Computed values

We ran HSE06+D3(BJ) on In4S2Se3Te [Pm] (at 4.5 GPa) and found that its strong-absorption edge at α = 10 × 10⁴ cm⁻¹ is 2.241 eV, its reflectance (589 nm) is 30.76 %, its refractive index n (λ = 589 nm) is 3.440, its extinction coefficient κ (λ = 589 nm) is 0.397, its refractive index n (λ = 193 nm) is 2.060 and its extinction coefficient κ (λ = 193 nm) is 2.165.

We ran hybrid DFT (HSE06) on Sr₂HgGe [Fm-3m] and found that its strong-absorption edge at α = 10 × 10⁴ cm⁻¹ is 0.512 eV, its reflectance (589 nm) is 68.94 %, its refractive index n (λ = 589 nm) is 1.708 and its refractive index n (λ = 193 nm) is 0.961.

When alpha-silver aluminate (uniaxial strain ∥ [11-20]: -1.5%) is calculated with DFT (r2SCAN), the strong-absorption edge at α = 10 × 10⁴ cm⁻¹ is 3.371 eV, the reflectance (589 nm) is 17.76 %, the refractive index n (λ = 589 nm) is 2.457, the extinction coefficient κ (λ = 589 nm) is 0.000, the refractive index n (λ = 193 nm) is 0.926 and the extinction coefficient κ (λ = 193 nm) is 1.151.

When SrPbHf₂O₆ [Imm2] ((100) in-plane biaxial strain of +1.5%, no out-of-plane cell relaxation) is calculated with DFT (PBEsol), the strong-absorption edge at α = 10 × 10⁴ cm⁻¹ is 3.912 eV, the reflectance (589 nm) is 17.97 %, the refractive index n (λ = 589 nm) is 2.471, the extinction coefficient κ (λ = 589 nm) is 0.000, the refractive index n (λ = 193 nm) is 2.044 and the extinction coefficient κ (λ = 193 nm) is 1.905.

When ZnSiP₂ (zinc silicon phosphide) [Pna2₁] (uniaxial strain ∥ [100]: -0.75%) is calculated with DFT (PBEsol), the strong-absorption edge at α = 10 × 10⁴ cm⁻¹ is 2.589 eV, the reflectance (589 nm) is 36.19 %, the refractive index n (λ = 589 nm) is 4.019, the extinction coefficient κ (λ = 589 nm) is 0.050, the refractive index n (λ = 193 nm) is 1.431 and the extinction coefficient κ (λ = 193 nm) is 2.768. In experiments on unstrained ZnSiP2 (I-42d), the refractive index is 3.31 (at 600 nm, in the basal plane, 300 K).

We ran DFT (r2SCAN) on Ag₂ZnSnSTe₃ [Cm] (under biaxial strain of -1% in the (001) plane) (remark: doubtful: so small a gap may close between the k-points) and found that its strong-absorption edge at α = 10 × 10⁴ cm⁻¹ is 1.636 eV, its reflectance (589 nm) is 27.83 %, its refractive index n (λ = 589 nm) is 3.038, its extinction coefficient κ (λ = 589 nm) is 0.729, its refractive index n (λ = 193 nm) is 1.681 and its extinction coefficient κ (λ = 193 nm) is 2.088.

When ZnCdTaN₃ [Cm] is calculated with B3PW91, the strong-absorption edge at α = 10 × 10⁴ cm⁻¹ is 4.274 eV, the reflectance (589 nm) is 18.06 %, the refractive index n (λ = 589 nm) is 2.478, the extinction coefficient κ (λ = 589 nm) is 0.000, the refractive index n (λ = 193 nm) is 2.693 and the extinction coefficient κ (λ = 193 nm) is 1.375.

We ran r2SCANh on 2H-YCuO₂ [P6₃/mmc] ((0001) in-plane biaxial strain of -4.5%, no out-of-plane cell relaxation) and found that its strong-absorption edge at α = 10 × 10⁴ cm⁻¹ is 3.905 eV, its reflectance (589 nm) is 13.90 %, its refractive index n (λ = 589 nm) is 2.189, its extinction coefficient κ (λ = 589 nm) is 0.000, its refractive index n (λ = 193 nm) is 1.618 and its extinction coefficient κ (λ = 193 nm) is 0.621.

We ran evGW0@r2SCAN on ordered W₀.₇₅Mo₀.₂₅O₃ [I4mm] and found that its strong-absorption edge at α = 10 × 10⁴ cm⁻¹ is 2.396 eV, its reflectance (589 nm) is 22.79 %, its refractive index n (λ = 589 nm) is 2.827, its refractive index n (λ = 193 nm) is 1.184 and its extinction coefficient κ (λ = 193 nm) is 1.411.

We ran evGW@r2SCAN on ordered Sc₂Si₁.₅Ge₀.₅O₇ [R-3m] and found that its strong-absorption edge at α = 10 × 10⁴ cm⁻¹ is 8.088 eV, its reflectance (589 nm) is 8.913 %, its refractive index n (λ = 589 nm) is 1.851, its extinction coefficient κ (λ = 589 nm) is 0.000, its refractive index n (λ = 193 nm) is 2.080 and its extinction coefficient κ (λ = 193 nm) is 0.000.

We ran HSE06+D3 on TiSeS₄ [P2/m] (under biaxial strain of -3.6% in the (100) plane) and found that its strong-absorption edge at α = 10 × 10⁴ cm⁻¹ is 1.621 eV, its reflectance (589 nm) is 50.97 %, its refractive index n (λ = 589 nm) is 4.278, its extinction coefficient κ (λ = 589 nm) is 2.653, its refractive index n (λ = 193 nm) is 1.595 and its extinction coefficient κ (λ = 193 nm) is 2.760.

When BeK₂F₄ [I-42m] is calculated with DFT (r2SCAN), the strong-absorption edge at α = 10 × 10⁴ cm⁻¹ is 8.706 eV, the reflectance (589 nm) is 2.126 %, the refractive index n (λ = 589 nm) is 1.341, the extinction coefficient κ (λ = 589 nm) is 0.000, the refractive index n (λ = 193 nm) is 1.408 and the extinction coefficient κ (λ = 193 nm) is 0.000.

When CaHF (calcium hydride fluoride) [Pmmn] is calculated with LAK, the strong-absorption edge at α = 10 × 10⁴ cm⁻¹ is 4.888 eV, the reflectance (589 nm) is 6.808 %, the refractive index n (λ = 589 nm) is 1.706, the extinction coefficient κ (λ = 589 nm) is 0.000, the refractive index n (λ = 193 nm) is 1.929 and the extinction coefficient κ (λ = 193 nm) is 0.699.

We ran rev-vdW-DF2 on SeO2 [Pmc21] (+2% biaxial strain in the (010) plane) (remark: doubtful: it relaxed to a cell whose proportions differ from the given one's by over 8%) and found that its strong-absorption edge at α = 10 × 10⁴ cm⁻¹ is 3.724 eV, its reflectance (589 nm) is 16.42 %, its refractive index n (λ = 589 nm) is 2.363, its extinction coefficient κ (λ = 589 nm) is 0.000, its refractive index n (λ = 193 nm) is 1.750 and its extinction coefficient κ (λ = 193 nm) is 1.533. Experiment gives unstrained SeO2 (P42/mbc) a refractive index of 1.76 (at 589 nm).

We ran rev-vdW-DF2 on PdGeO3 [C2/m] and found that its strong-absorption edge at α = 10 × 10⁴ cm⁻¹ is 3.575 eV, its reflectance (589 nm) is 18.42 %, its refractive index n (λ = 589 nm) is 2.480, its extinction coefficient κ (λ = 589 nm) is 0.222, its refractive index n (λ = 193 nm) is 1.619 and its extinction coefficient κ (λ = 193 nm) is 0.974.

We ran B3LYP on chalcopyrite ZnSnP2 [I-42d] (-2% biaxial strain in the (001) plane) and found that its strong-absorption edge at α = 10 × 10⁴ cm⁻¹ is 2.784 eV, its reflectance (589 nm) is 30.48 %, its refractive index n (λ = 589 nm) is 3.460, its extinction coefficient κ (λ = 589 nm) is 0.125, its refractive index n (λ = 193 nm) is 2.035 and its extinction coefficient κ (λ = 193 nm) is 2.943.

When BeZn₅S₄Te₂ [R3] is calculated with r2SCAN0, the strong-absorption edge at α = 10 × 10⁴ cm⁻¹ is 4.842 eV, the reflectance (589 nm) is 17.03 %, the refractive index n (λ = 589 nm) is 2.405, the extinction coefficient κ (λ = 589 nm) is 0.000, the refractive index n (λ = 193 nm) is 3.421 and the extinction coefficient κ (λ = 193 nm) is 1.492.

We ran hybrid DFT (HSE06) on Cs₄Au₂PBi [Amm2] and found that its strong-absorption edge at α = 10 × 10⁴ cm⁻¹ is 2.117 eV, its reflectance (589 nm) is 29.61 %, its refractive index n (λ = 589 nm) is 3.323, its extinction coefficient κ (λ = 589 nm) is 0.443, its refractive index n (λ = 193 nm) is 1.136 and its extinction coefficient κ (λ = 193 nm) is 1.142.

We ran DFT (PBEsol) on BiPO₄ (bismuth phosphate) [Cmcm] and found that its strong-absorption edge at α = 10 × 10⁴ cm⁻¹ is 3.867 eV, its reflectance (589 nm) is 13.64 %, its refractive index n (λ = 589 nm) is 2.171, its extinction coefficient κ (λ = 589 nm) is 0.000, its refractive index n (λ = 193 nm) is 2.333 and its extinction coefficient κ (λ = 193 nm) is 1.329.

When Ca₂TiO₄ [I4/mmm] is calculated with HLE17, the strong-absorption edge at α = 10 × 10⁴ cm⁻¹ is 3.228 eV, the reflectance (589 nm) is 16.09 %, the refractive index n (λ = 589 nm) is 2.339, the extinction coefficient κ (λ = 589 nm) is 0.000, the refractive index n (λ = 193 nm) is 2.162 and the extinction coefficient κ (λ = 193 nm) is 0.689.

We ran DFT (PBEsol) on TaVP2O10 [P4mm] (at 4 GPa) and found that its strong-absorption edge at α = 10 × 10⁴ cm⁻¹ is 2.177 eV, its reflectance (589 nm) is 21.70 %, its refractive index n (λ = 589 nm) is 2.670, its extinction coefficient κ (λ = 589 nm) is 0.413, its refractive index n (λ = 193 nm) is 1.525 and its extinction coefficient κ (λ = 193 nm) is 1.123.

We ran TM on gamma-silicon nitride and found that its strong-absorption edge at α = 10 × 10⁴ cm⁻¹ is 5.843 eV, its reflectance (589 nm) is 15.96 %, its refractive index n (λ = 589 nm) is 2.331, its extinction coefficient κ (λ = 589 nm) is 0.000, its refractive index n (λ = 193 nm) is 3.031 and its extinction coefficient κ (λ = 193 nm) is 0.344. Measurements on Si3N4 (amorphous) find a refractive index of 2.05 (infrared).

When ZnGa₂S₂TeSe [P1] (uniaxial strain ∥ [001]: +1.6%) is calculated with SCAN, the strong-absorption edge at α = 10 × 10⁴ cm⁻¹ is 2.696 eV, the reflectance (589 nm) is 26.04 %, the refractive index n (λ = 589 nm) is 3.080, the extinction coefficient κ (λ = 589 nm) is 0.109, the refractive index n (λ = 193 nm) is 2.115 and the extinction coefficient κ (λ = 193 nm) is 2.130.

We ran DFT (r2SCAN) on Pd₃ZnO₆ [Cmmm] (uniaxial [010] strain of -1.5%, laterally clamped) and found that its strong-absorption edge at α = 10 × 10⁴ cm⁻¹ is 1.537 eV, its reflectance (589 nm) is 44.88 %, its refractive index n (λ = 589 nm) is 4.129, its extinction coefficient κ (λ = 589 nm) is 1.912, its refractive index n (λ = 193 nm) is 1.514 and its extinction coefficient κ (λ = 193 nm) is 1.570.